Calculated properties

bare Al(111), ordered monolayer of the amine C18H39N (R-NH2 → RNH2*, R = octadecyl), 3.63 molecules per nm², 1 per cell
functional: optB88-vdW on rev-vdW-DF2 geometries
remark: not checked against measurements; noisy by about 0.05 eV
work function of the uncoated surface: 4.22 eV

Si(OH)3-NHSi(OH)3 + H3PO4 reaction in water (Si–N bond breaking, silicon nitride cluster model), 3 further explicit waters, etchant at 1 mol/L, an alternative to the lowest path found, associative path
functional: ωB97M-V/C-PCM//B3LYP-D4
remark: this method missed its lab check; ωB97M-V's Si-N barriers are far below those from measured etch rates
Gibbs energy barrier at 25 °C (largest rise from the reactants or any minimum reached first): 35.1 kJ/mol

alpha-Al2O3 [R-3c], interstitial Ni, charge -1, spin 1/2, about C1 symmetry, nucleus: Al with 5 O at 1.79 to 2.15 Å and 1 Ni at 2.18 Å, 2.18 Å from the atom with the most spin
functional: DD-PBE0 on HSE06 geometries
remark: this charge is never the stable one; the isotropic part lacks core polarization
isotropic ²⁷Al hyperfine coupling a: 119 MHz
axial ²⁷Al hyperfine coupling b (A∥ = a + 2b): 3.16 MHz

In-Ga-Zn oxide (amorphous, 2:3:1 metal atomic ratio), O atom (bonded to 1 In and 2 Ga at 1.87 to 2.11 Å), defect-free, quenched sample 3
functional: r2SCAN with semicore states
remark: such values missed their lab check; a learned potential made the glass
quadrupole coupling C_Q of ¹⁷O: 5.99 MHz

tetragonal polymorph of ZrO2 (P42/nmc) with 6.25% of its cation sites taken by Ca and 12.5% by Nb, stress-free, one quasi-random Zr26Nb4Ca2O64 cell
functional: HSE06 on r2SCAN+rVV10 geometries
remark: not checked against measurements
theoretical band gap (counting any defect levels): 4.64 eV

AlN, nearest-neighbor Zn_Al–H_i pair, net spin 0 μB at charge 0 and 1 μB at charge -1, in a metastable form at charge 0
functional: DD-r2SCAN
remark: one charge is never the lowest (negative U); such values missed their lab check
vertical photoionization energy (electron release from charge -1): 5.35 eV
vertical emission energy if radiative (hole capture at charge -1): 1.30 eV

dissociation of adsorbed SiH3N(CH3)2 into adsorbed SiH2N(CH3)2 and H on CH2CHCH2-precovered Co/Si-terminated CoSi(100) (3.4 CH2CHCH2/nm²), 1.17 nm² cell
functional: optB88-vdW//rev-vdW-DF2
remark: the same calculation in rev-vdW-DF2 missed its lab check on clean surfaces' barriers; the barrier may be too high, as the path starts above the reactants' lowest state; the layer rearranges into a higher form than its reference, and a lower one may exist
energy of the transition state relative to the gas-phase reactant: -0.41 eV
energy of the transition state less that on the clean surface, both relative to the gas: 1.47 eV

clean ZrN(100), etch step *NH + HF(g) → F (on 1 Zr) + *NH-H (HF splitting its H-F bond; once the site has reacted with 1 HF), 1.36 nm² cell
functional: transition-state theory on RPBE//r2SCAN+rVV10
remark: not checked against measurements; a barrierless path may exist
log10 of the rate of crossing the barrier in s⁻¹ (from the gas at 1 Torr, per free site, 600 °C): 3.6
log10 of the rate constant of crossing the barrier in s⁻¹ (from the adsorbed state, 25 °C): 2.0
log10 of the rate constant of crossing the barrier in s⁻¹ (from the adsorbed state, 250 °C): 6.9
log10 of the rate constant of crossing the barrier in s⁻¹ (from the adsorbed state, 600 °C): 9.6

reaction HfCpNCl2* + H* → HfCpNCl* + HCl* on Hf/N-terminated HfN(100)
functional: RPBE//rev-vdW-DF2
remark: freeing the products takes more than this barrier; only an estimate, as no saddle converged; a reactant or product has no intact minimum
activation barrier from the separately adsorbed reactants: 1.88 eV

reaction Al(Cp)* → Al* + (Cp)* on Al-terminated NiAl(100)
functional: optB88-vdW//rev-vdW-DF2
remark: the same calculation in rev-vdW-DF2 missed its lab check; the barrier may be far too high, as the path may not begin at the reactant's lowest pose
energy of the transition state relative to the gas-phase reactant: -2.01 eV

the reaction SiBrI3* → SiBrI2* + I* on Si-terminated ZrSi2(021) (axes c < a < b)
functional: r2SCAN+rVV10//rev-vdW-DF2
remark: the same calculation in rev-vdW-DF2 missed its lab check; no saddle, as the path falls straight to the products; the top lies below the separated reactants or products
energy of the proposed path's top relative to the gas-phase reactant: -0.82 eV

Re(0001) at a terrace loading of 3.8 Cl/nm², etch step *ReCl2 + *Cl → ReCl3(g) (the Re is an adatom, and takes Cl from the terrace), 1.05 nm² cell
functional: r2SCAN+rVV10
remark: not checked against measurements; a lower path may exist; the open-shell product is less sure; the products lie above the transition state; the saddle covers only part of the step; the saddle may be that of another motion
overall barrier (largest rise from any state to a later one, desorption included): 6.26 eV

clean ruthenium (0001) surface, ordered monolayer of the thiol C6H5F9S (R-SH → RS* + ½ H2, R = 1H,1H,2H,2H-perfluorohexyl), 3.17 molecules per nm², 2 per cell
functional: rev-vdW-DF2
remark: this kind of calculation missed its lab check; such tilts were far too large
mean tilt of the tails from the surface normal: 45 degrees

bilayer of GaSe-type GaInTe2 (Te-In-Ga-Te from the bottom) on GaSe-type GaInTe2 (Te-Ga-In-Te from the bottom) in AbbA BccB stacking, sites lettered from the bottom, anions in capitals
functional: HSE06-D3(BJ) on r2SCAN+rVV10 geometries
remark: not checked against measurements
electrostatic potential step (vacuum above minus below): -26.5 mV

amorphous Al2O3 film on amorphous InGaZn4O7, O atom (bonded to 3 Zn at 1.90 to 2.04 Å and 1 Sn at 2.09 Å; bonded to the added Sn; 6.2 Å into the amorphous InGaZn4O7 from the other interface) at Sn on Zn's site with added H (charge +3; 6.2 Å into the amorphous InGaZn4O7 from the interface) in a stack
functional: HSE06
remark: one small model of the interface; includes a wider rearrangement of the stack
intrinsic-atomic-orbital (IAO) charge of O (ground state): -1.23 e

gaseous Mn2(C7H12N3)2(C5H5)2 in the saturated vapor over solid Mn2(C7H12N3)2(C5H5)2 (C7H12N3 has SMILES C1CN=C2[N-]CCCN2C1), molecular crystal, space group P-1, 1 formula unit per primitive cell
functional: rev-vdW-DF2
remark: this method missed its lab check on differences between like compounds; melting and decomposition are ignored; this method overstates metal-organics' vapor pressures, on average over tenfold; the crystal's bond lengths may be wrong, to judge by measurements; a very soft mode may overstate the entropy and pressure; this functional's sublimation energies depend on the pseudopotentials
mole fraction (at the temperature where the vapor pressure is 1 Torr): 0.50